First-principles data

ScGa2AlN4 in Pm was studied in PBE, where its me* equals 0.22 m₀.
YSc2AlN4 in Cm, monoclinic (-0.75% biaxial strain parallel to (100)) was studied in r2SCAN+rVV10, where its me* equals 0.30 m₀.
cubic CsPbBr3 in Pm-3m, cubic (under +2.25% shear between [001] and [110]) was studied in PBEsol (remark: doubtful: the result may have an error that comes from the set-up or the analysis), where its me* equals 0.21 m₀.
Within r2SCAN, ScLaLuAlO6 in R3, rhombohedral (using the ScLaBiAlO6 cell parameters) (remark: doubtful) is found to have a me* of 2.00 m₀.